When a Zn atom (bonded to 4 O at 1.89 to 1.99 Å) in non-crystalline InGaZnO<sub>4</sub> (quenched, defect-free, sample ID 4) is calculated with r2SCAN with semicore states (remark: such values missed their lab check; a learned potential made the glass), the quadrupole coupling C_Q of ⁶⁷Zn is 22.3 MHz.